Calculated properties

1. Na2YPuS4 (space group P2/m): DFT-r2SCAN saturation magnetic polarisation J_s 0.31 T
2. Zr2Si2SeS (space group P4mm): DFT-r2SCAN absorption cross section per particle volume (C_abs/V) for a small sphere immersed in water, 400 to 700 nm 11 μm²/μm³, absorption cross section per particle volume (C_abs/V) for a small sphere immersed in water, 700 to 1350 nm 6.4 μm²/μm³
3. Sr2Rh3Pt (space group R-3m): DFT-r2SCAN absorption cross section per particle volume (C_abs/V) for a small sphere immersed in water, 400 to 700 nm 22 μm²/μm³, absorption cross section per particle volume (C_abs/V) for a small sphere immersed in water, 700 to 1350 nm 3.5 μm²/μm³
4. C10H8N2O5 (space group Ima2): r2SCAN with spin–orbit coupling spin splitting ΔE_VB 0.00 meV, conduction-band spin splitting Δ_c 0.00 meV
5. Ba3P2S8 (space group R-3m): r2SCAN+rVV10 mean atomic volume 25.1 Å^3/atom
6. YbCuSb2 (space group P4/nmm): DFT-r2SCAN number of electrons in occupied 5d states per Yb atom 2.1, number of electrons in occupied 4f states per Yb atom 13.7, Yb 4f-band center vs. E_F (occupied states) -0.40 eV, number of electrons in occupied 3d states per Cu atom 9.8, Cu 3d-band center vs. E_F (occupied states) -3.29 eV, number of electrons in occupied 5s states per Sb atom 1.5
7. DyTm5N6 (space group C2/m): DFT-HSE06 (remark: 4f levels left out) theoretical band gap 0.97 eV
8. LaCe2O4I (space group P4/mmm): r2SCAN+U shortest Ce–O distance 2.28 Å, shortest La–O distance 2.54 Å, shortest Ce–I distance 3.79 Å
9. C16H13N3O2 (space group P-1): r2SCAN+rVV10 effective mass of holes at an angle of 15° to [1−10] 7.1 m_e, effective hole mass along a direction tilted 24° from the normal to the b–c plane 28 m_e
10. SbTeBr (space group P3m1): DFT-HSE06 theoretical band gap 1.26 eV
11. AuIn2S (space group R-3m): DFT-r2SCAN magnitude of the S quadrupole coupling constant 1.50 MHz, highest S NQR frequency 0.752 MHz
12. Y2Au3Al4Si2 (space group Cmmm): DFT-r2SCAN number of electrons in occupied 3p states per Si atom 3.0, Si 3p-band center vs. E_F (occupied states) -3.67 eV
13. Mg3Au2Ga4 (space group C2/m): DFT-r2SCAN DOS at the Fermi level (SOC included) 0.29 per eV per atom
14. La2RuAg (space group P2/m): DFT-r2SCAN shear modulus G 17.0 GPa, Young's modulus 46.4 GPa, negative ratio of transverse to axial strain 0.37, mass per unit volume 7.97 g/cm^3, bulk modulus B 56.9 GPa, universal anisotropy 1.7
15. TlBa2F8 (space group Imm2): DFT-r2SCAN DOS at the Fermi level (SOC included) 0.47 per eV per atom
16. AgAsS2O8 (space group R-3): DFT-r2SCAN E_f -1.11 eV atom⁻¹